Computed values

At the PET-MAD-S 1.6 (machine-learned potential) level, a Nb dopant on a Ta site in tantalum monophosphide (TaP) (space group I4₁md) (1 out of 18) shows a substitution energy of -0.21 eV. At the PBE+D3(BJ) level, a Te dopant on an As site (site 3 of 5) in GaIn₄As₅ (space group R3m) (1 out of 20) (remark: doubtful: it includes the strain energy of another functional's geometry) shows a substitution energy of 0.10 eV. According to PBEsol+D3, a P dopant on an O site (next to 4 Zn) in ZnCdO₂ (space group P3m1) (1 out of 16) (remark: doubtful: it includes the strain energy of another functional's geometry) has a substitution energy of 4.54 eV. At the DFT (PBEsol) level, an Al dopant on a Zn site (site 2 of 2) in ZnMgO₂ (space group P3m1) (1 out of 8) shows a substitution energy of -2.43 eV. At the PBEsol+D3 level, a Ga dopant on a Cd site in zinc-blende cadmium monoxide (1 out of 16) (remark: doubtful: it includes the strain energy of another functional's geometry) shows a substitution energy of -2.75 eV. According to r2SCAN meta-GGA, a N dopant on an O site (3-fold site) in Nb₂LiNaO₆ (space group R3) (1 out of 24) (remark: doubtful: it includes the strain energy of another functional's geometry) has a substitution energy of 5.32 eV. According to WC, a F dopant on an O site (3-fold site) in monoclinic zirconium oxide (1 out of 16) (remark: doubtful: it includes the strain energy of another functional's geometry) has a substitution energy of 1.04 eV. At the MACE-MPA-0 (machine-learned potential) level, a H dopant on an O site (site 3 of 4) in Ti₂LiO₄ (space group Imm2) (1 out of 20) shows a substitution energy of 4.83 eV. At the DFT (PBEsol) level, a Ga dopant on a Si site (site 1 of 2) in LuSi₂NbO₈ (space group I4̄m2) (1 out of 6) shows a substitution energy of 5.88 eV. According to AM05, an As dopant on a C site (site 1 of 6) in TaSiC₂ (space group P3m1) (1 out of 24) (remark: doubtful: it includes the strain energy of another functional's geometry) has a substitution energy of 1.38 eV. At the SevenNet-l3i5 (machine-learned potential) level, In substituting for Al in GaAlPAs (space group Pmm2) (1 in 8) shows a substitution energy of 0.76 eV. According to rVV10, a P dopant on a S site (site 1 of 7) in Mo₂W₂S₇Te (space group P3m1) (1 out of 21) has a substitution energy of 1.62 eV.